Calculated properties

We ran HSE06 on r²SCAN geometries on an O atom (bonded to 2 In, 1 Ga and 1 Zn at 1.89 to 2.26 Å) in amorphous InGaZnO4 of low density (5.53 g/cm³) (defect-free, quenched sample 7) (remark: such values missed their lab check; a learned potential made the glass) and found that its ¹⁷O quadrupolar coupling constant C_Q is -2.25 MHz.